We ran LAK on r2SCAN geometries on an In atom (bonded to 5 O and 1 H; to 6 O without the defect; 2.11 Å from the defect) at an O vacancy holding one H (charge +1; as H on metal; the missing O was bonded to 2 In and 1 Zn; nearest metals In at 1.7 Å, In at 2.4 Å, Ga at 3.1 Å, Zn at 3.3 Å and In at 3.6 Å) in low-density amorphous InGaZnO₄ (4.75 g/cm³) (remark: such values missed their lab check, which had only other elements; a learned potential made the glass) and found that its quadrupole coupling C_Q of ¹¹⁵In is 197 MHz.
When a Si atom (bonded to 3 Cl and Si) of intact adsorbed Si2Cl6 on HfO₂(1̄11) (monoclinic, hydroxylated, 2.3 terminal OH nm⁻² + 2.3 bridging OH nm⁻²) (at a coverage of 0.76/nm²) is calculated with r2SCAN+rVV10 (remark: partly dissociated, with a bond stretched by over 18%; at best metastable, as a reacted form is lower), the shortest bond length Si-Cl is 2.04 Å, the longest bond length Si-Cl is 2.08 Å, the bond length Si-Si is 2.36 Å and the height above the adsorbate-free surface's top heavy atom is 2.9 Å.
We ran r2SCAN+rVV10//rev-vdW-DF2 on cyclo[CH(O)CHCHCHCHCH]* → C₆H₆* + O* on Ru(0001) (remark: the same calculation in rev-vdW-DF2 missed its lab check) and found that its activation barrier from the adsorbed reactant is 0.47 eV.
When the band of the O-H stretch of OH bonded to Hf (the higher in wavenumber of 2 such; one mode per cell) at the reacting site after the step Hf-O-H* + SiCl4 → Hf-O-SiCl3* + HCl (earlier: HfCl4 binds at O-H and loses Cl as HCl, then H2O replaces the grafted group's Cl with OH, releasing HCl (three times)) on hydroxylated α-cristobalite SiO₂(101) (single silanols, 4.9 OH/nm²) (cell area 1.6 nm²) is calculated with rev-vdW-DF2 (remark: not checked against measurements; the product may have lower forms), the infrared intensity (per cell, field normal to the surface) is 7.3 km/mol.
We ran rev-vdW-DF2 on the band of the twist of SiH2 bonded to Cl and Si (one mode per cell) at the reacting site before the step SiH2Cl* → SiH* + HCl(g) (at two bonded surface atoms (Si-SiH2Cl and Si-H)) on (110)-oriented silicon with hydrogen surface termination outside the reaction site (cell area 1.3 nm²) (remark: not checked against measurements) and found that its infrared intensity (per cell, field normal to the surface) is 0.1 km/mol.
We ran harmonic transition-state theory on optB88-vdW//rev-vdW-DF2 on the elementary step HN(CH₃)₂* → CH₃NHCH₂* + H* at the Al/Co-terminated (110) surface of CoAl (remark: the same calculation in rev-vdW-DF2 missed its lab check on barriers) and found that its log10 of the forward rate constant in s⁻¹ (200 °C) is 6.0, its log10 of the forward rate constant in s⁻¹ (300 °C) is 7.2, its log10 of the forward rate constant in s⁻¹ (400 °C) is 8.0, its log10 of the backward rate constant in s⁻¹ (300 °C, per site at unit coverages) is 3.9 and its log10 of the reaction probability per collision from the gas (300 °C) is -1.2.
We ran RPBE//rev-vdW-DF2 on the surface reaction CH₃C(CH₂)N_ads → CH₃CN_ads + CH₂_ads over Cu(111) (remark: not checked against measurements) and found that its reaction energy (each species adsorbed separately) is 0.74 eV.
We ran HSE06 + one-dimensional multiphonon theory on a C-site vacancy complexed with a Cl dopant on a C site in 4H-CSi (hh configuration (hexagonal C site + hexagonal C site), total magnetic moment 1 μB for q = +2 and 0 μB for q = +1, metastable configuration for q = +2) (remark: such values missed their lab check badly, and real capture can be far faster) and found that its direct multiphonon capture cross-section at 300 K (hole capture at charge +1) is 1.9e-20 cm², its direct multiphonon capture cross-section at 150 K (hole capture at charge +1) is 1.9e-21 cm², its direct multiphonon capture cross-section at 450 K (hole capture at charge +1) is 8.2e-20 cm², its direct multiphonon capture coefficient at 300 K (hole capture at charge +1) is 1.7e-13 cm³/s and its activation energy of the capture cross-section near 300 K (hole capture at charge +1) is 0.09 eV.
We ran r2SCAN + T-matrix on Sc on Si's site in beta-Si3N4 [P63/m] (charge -1) (remark: not checked against measurements; the defect's scattering is probably a little low; a weak resonance can come from the cell's size; this method makes the pure crystal's conductivity far too high) and found that its resonant phonon-scattering frequency is 4.8 THz.
When the gas-phase reaction PH2(NHMe) → PH3 + HN=CH2 is calculated with ωB97M(2)//PBE0-D3(BJ) (remark: not checked against measurements), the reaction enthalpy at 298 K is 92.0 kJ/mol.
When an Er dopant on an In site in c-In₂O₃ (In site with C2 symmetry, neutral charge state, defect concentration 1 × 10²⁰ cm⁻³) is calculated with HSE06 (partly with r2SCAN force constants) + T-matrix and Boltzmann transport (remark: the same calculation in r2SCAN missed its lab check), the reduction of the lattice thermal conductivity at 300 K is 4.0 % and the added thermal resistivity at 300 K is 3.3 m K/kW.
When a Ru dopant on an In site in ordered In₀.₁₂₅Al₀.₈₇₅N [Cm] (chemically ordered alloy, μ − μ_element = -0.97 eV for Ru and 0 eV for In) is calculated with r2SCAN with HSE06 band edges (remark: an unsure finite-size correction; not checked against measurements), the formation energy with Fermi level at valence band top (charge +3) is -0.25 eV and the formation energy with Fermi level at valence band top (charge -3) is 17.15 eV.
We ran r2SCAN on Ta at the Σ13 (510)[001] STGB in bcc Mo (areal solute density 1/0.76 nm⁻²) (remark: not checked against measurements) and found that its free-surface segregation energy from a substitutional site in bulk Mo (negative if bound) (solute at its most stable site on either fracture surface) is 0.05 eV.
We ran optB86b-vdW on an antiparallel bilayer of SnS2 on H-MoTe2 in AbA CbA stacking (stacking sequence read from the bottom up, capital letters denote anions, lattice-matched by strain) (remark: not checked against measurements) and found that its theoretical band gap is 0.2 eV.